crystal & case & method & remark & 0/-1 trap level above the GaN valence band edge [eV] \\
\hline
near-interfacial nitrogen vacancy in the Al2O3/GaN(0001) system & 1.5 Å into the GaN from interface 1, the Ga face, (0001), of GaN against Al2O3, at a site bonded to 4 Ga & TASK & one site in one model; a metastable level in HSE06; the same calculation in HSE06 missed its lab check & 2.29 \\